| crystal | space group | system | theory | remark | result |
|---|---|---|---|---|---|
| wurtzite AlN | P63mc | C on N's site next to Ge on Al's site, charge +1, spin 1/2, about Cs symmetry, nucleus: N with 4 Al at 1.88 to 1.93 Å, 3.09 Å from the atom with the most spin | r²SCAN on HSE06 geometries | in a test radical the isotropic part was over 25% off the all-electron value | ¹⁴N isotropic hyperfine coupling constant 7.46 MHz; nitrogen-14 anisotropic hyperfine parameter (A∥ − a)/2 3.51 MHz |
| RuCp2 adsorbed on hydroxylated monoclinic ZrO2(-111), with 2.3 terminal OH, 2.3 bridging OH and 2.3 H2O per nm² | - | intact molecule, surface coverage 0.75 nm^-2 | r²SCAN+rVV10 | not checked against measurements | electronic adsorption energy ΔE<sub>ads</sub>, exothermic negative -0.81 eV |
| amorphous In-Ga-Zn oxide (In:Ga:Zn = 2:3:1) | - | O atom (bonded to 1 In, 2 Ga and 1 Zn at 1.89 to 2.19 Å), defect-free, quenched sample 5 | r²SCAN with semicore states | such values missed their lab check; a learned potential made the glass | C_Q (e²qQ/h) of ¹⁷O 4.32 MHz |
| aqueous conversion of [CuBr2(H2O)3] (square pyramidal, doublet) to [CuBr2(H2O)4] (octahedral, doublet) | - | liquid water as the balancing species | LC-ωPBE-D3(BJ)/SMD//B3LYP-D4 with no outer waters | not checked against measurements | standard Gibbs free energy change at 25 °C 15.6 kJ/mol |
| subsurface interstitial F under the N-terminated ε-TaN(10-11) surface | - | 1.2 fluorine atoms per nm², in the most stable of the sites lying 2.15 to 4.3 Å under the surface | RPBE on rescaled rev-vdW-DF2 geometries | the same calculation in rev-vdW-DF2 missed its lab check on pure metals | absorption energy E<sub>abs</sub> of F referenced to HF(g) − 1/2 H<sub>2</sub>(g) (negative when exothermic) 2.06 eV; energy relative to the F adatom 4.29 eV |
| the reaction MoOCl4* → MoOCl3* + Cl* on Si-terminated tetragonal MoSi2(112) precovered with 6.5 CH3 per nm² | - | 1.24 nm² cell | r²SCAN+rVV10//rev-vdW-DF2 | the same calculation in rev-vdW-DF2 missed its lab check on clean surfaces' barriers; the layer has a lower arrangement that the search missed; the barrier may be too high, as the path starts above the reactants' lowest state; the surface itself rearranges; the layer rearranges into a higher form than its reference, and a lower one may exist; may include a further rebuilding of the surface | TS energy shift, covered minus clean surface, gas-referenced 1.93 eV |
| RhSi | Pnma | dissolved Ni, rich limits set by the pure elements or spontaneous vacancies, ignoring other compounds | PBEsol on r²SCAN geometries | the same calculation in r2SCAN missed its lab check | activation energy for Rh-vacancy-mediated diffusion at equilibrium under Rh-rich conditions, referenced to the most stable site 5.47 eV; Q (V_Si mechanism, equilibrium, Rh-rich, from the most stable site) 2.19 eV; Q (V_Rh mechanism, equilibrium, Si-rich, from the most stable site) 3.70 eV; activation energy for Si-vacancy-mediated diffusion at equilibrium under Si-rich conditions, referenced to the most stable site 7.50 eV |
| BN | F-43m | Ru on B's site, charge +1 | HSE06 (partly with r²SCAN force constants) + T-matrix | not checked against measurements; the defect's scattering is probably a little low; a charged defect's resonance can depend on the cell's size; from a small supercell, whose images affect the defect strongly | first (lowest) phonon-scattering resonance frequency, from phase shifts, whether sharp or broad 5.1 THz |
| a bilayer of HfSSe (Se-Hf-S from the bottom) on HfS2 midway between AbC AcB and AbC BaC stacking | - | sites lettered from the bottom, anions in capitals, strained to a common lattice | rev-vdW-DF2 | not checked against measurements; sensitive to the choice of valence shells | relative energy ΔE (reference: AbC AcB stacking) 13.74 meV per unit cell; vdW gap d<sub>vdW</sub> (atomic plane to atomic plane) 3.159 angstrom |
| stibnite (Sb<sub>2</sub>S<sub>3</sub>) | - | Pd interstitial (Pd<sub>i</sub>) | r²SCAN+rVV10 with HSE06 band edges | a lower state may be missing; a further charge may be stable | highest stable charge state 4 e; lower limit of the stable charge states -2 e |
| rutile TiO<sub>2</sub> | - | W-for-Ti substitution (WTi), net magnetization 0 μB (q = +2), 1 μB (q = +1) | HSE06 | depends on the cell's size; the host also self-traps holes; such values missed their lab check | PL FWHM (0 K, hole capture, initial charge +1) 0.48 eV |
| baddeleyite-type HfO<sub>2</sub> | - | C-for-O substitution adjacent to a Sn-for-Hf substitution (CO–SnHf), O site with 4 Hf ligands, mean bond length 2.20 Å, net spin moment 2 μB when the charge is 0 and 1 μB when it is -1, metastable geometry at charge 0 | r2SCAN | one charge is never the lowest (negative U); such values missed their lab check | E(q = 0, R<sub>eq</sub> of q = -1) − E(q = 0, R<sub>eq</sub> of q = 0) 0.90 eV; dimensionless Huang–Rhys coupling constant S for the defect relaxing in charge state 0 from its charge -1 geometry 25; effective vibrational energy ħΩ of the charge 0 state along the 0/-1 configuration coordinate 29 meV; E(q = -1, R<sub>eq</sub> of q = 0) − E(q = -1, R<sub>eq</sub> of q = -1) 0.94 eV; dimensionless Huang–Rhys coupling constant S for the defect relaxing in charge state -1 from its charge 0 geometry 25; effective vibrational energy ħΩ of the charge -1 state along the 0/-1 configuration coordinate 30 meV |
| short-circuited RuAl(110)/Hf<sub>0.5</sub>Zr<sub>0.5</sub>O<sub>2</sub>(001)/RuAl(110) capacitor with a ferroelectric Pca2_1 film | - | 8 cation planes thick, ordered alloy, CsCl-type RuAl strained to fit the film, abrupt single-domain model, polarization counted from cubic fluorite, with 1/2 O added and 1/2 H added for each outermost cation at its top interface, polarized away from the top interface | r²SCAN+rVV10 | the same calculation in HSE06 missed its lab check | electron Schottky barrier height with polarization pointing away from the interface 1.62 eV; n-type SBH (polarization into the interface) 1.71 eV; hole barrier height for polarization directed away from the interface 3.00 eV; hole SBH at the interface on the head side of the polarization vector 2.90 eV |
| bare GaSb(110) surface | - | etch step (*Sb)2GaF → the surface without it + GaF(g) (GaF leaving; once the site has reacted with 1 HF), A = 1.58 nm² per surface cell | r²SCAN+rVV10 | it's only for a move to another site; the saddle may be that of another motion | Ga-Sb distance at the transition state, a bond that the reaction breaks, shorter of two 2.76 angstrom; Ga-Sb interatomic distance at the saddle point, longer of two bonds the reaction breaks 2.77 angstrom; lower-bound estimate of the imaginary harmonic frequency at the transition state 57 1/cm |
| the product complex of the gas-phase ligand exchange MoO2(acac)2 + AlCl3 → MoO2(acac)Cl + Al(acac)Cl2 | - | singlet; acac: acetylacetonate | PW6B95-D3(BJ)//ωB97X-D3(BJ) | not checked against measurements | enthalpy relative to the separated reactants at 298 K -202.2 kJ/mol |
| the reaction Si2Cl6* → 2 SiCl3* on Si-terminated Mo3Si(110) precovered with 3.0 PF3 per nm² | - | 1.35 nm² cell | RPBE//rev-vdW-DF2 | the layer rearranges into a higher form than its reference, and a lower one may exist; any barrier to entering the layer is left out; only an estimate, as no saddle converged | apparent activation energy relative to the gas-phase reactant 2.93 eV |